- Ti substituting for Cu at the (211) twin boundary in θ-CuAl2, solute coverage 1.36 atoms/nm²: DFT-r2SCAN (remark: not checked against measurements; may include another fault beside the boundary; a lower, rearranged form isn't counted) segregation energy from the same sort of site in bulk CuAl2 (negative if bound) at the most stable site -0.73 eV
- gaseous VH, name: vanadium monohydride: ωB97M-V without VV10//ωB97X-D3(BJ) molecular dipole moment 2.79 D
- reaction of [BF2(OH)2]⁻ with H2O in water to give [BF(OH)3]⁻ and HF, pure water as a continuum only, non-dissociated solutes at 1 mol/L: r2SCAN-D4/SMD//B3LYP-D4 (remark: ωB97M-V favors borates' fluorination far too much, to judge by measurements; the continuum hydrates HF too weakly) reaction Gibbs energy ΔrG at 25 °C 56.4 kJ mol⁻¹
- gas-phase dissociation Cu(acac)(NH3)⁺ → Cu(acac) + NH3⁺, acac: acetylacetonato: ωB97M-V//ωB97X-D3(BJ) (remark: not checked against measurements; the double hybrid and the other functionals disagree) reaction energy for dissociation at 0 K 4.69 eV
- gas-phase dissociative electron attachment e⁻ + Pd(acac) → Pd + acac⁻, acac: acetylacetonato: r2SCAN-D4//ωB97X-D3(BJ) (remark: not checked against measurements) thermochemical threshold at 0 K 0.32 eV
- W(110) (clean surface), reaction Ta(NMe2)5 → Ta(NMe2)4* + NMe2* (Ta(NMe2)5 = pentakis(dimethylamido)tantalum), simulation cell cross-section 1.13 nm²: rev-vdW-DF2//r2SCAN+rVV10 (remark: r2SCAN+rVV10 missed its lab check on barriers) ΔETS (vs. separated reactants) -2.04 eV
- AlOs [Pm-3m], fluorine trapped by the aluminum vacancy, 2-fold Al-coordinated F, one Os atom transferred from the Os to the Al sublattice: DFT-r2SCAN (remark: rough, from a coarse k-mesh) defect relaxation volume 3.4 Å³
- non-crystalline HfO2 with 6.7 surface OH groups per square nanometer, reaction FC6H4NH2 → FC6H4NH2* (which only swaps a proton with the surface), 1.19 nm² surface unit cell, gas-phase pressure of 10 Pa: transition-state theory on HSE06-D3(BJ)//r2SCAN+rVV10 (remark: r2SCAN+rVV10 missed its lab check on sticking probabilities; a lower path may exist; one patch of a glass that a learned potential made; other bonds change too; the product can fall back, so it assumes a further step that takes 1 s; the saddle may be that of another motion; the step only swaps a proton, and leaves the molecule whole) base-10 logarithm of the per-site net rate in s⁻¹ at 150 °C, assuming no competing reactions -0.6, base-10 logarithm of the per-site net rate in s⁻¹ at 250 °C, assuming no competing reactions -0.4, base-10 logarithm of the per-site net rate in s⁻¹ at 350 °C, assuming no competing reactions -2.5, base-10 logarithm of the per-site net rate in s⁻¹ at 450 °C, assuming no competing reactions -4.1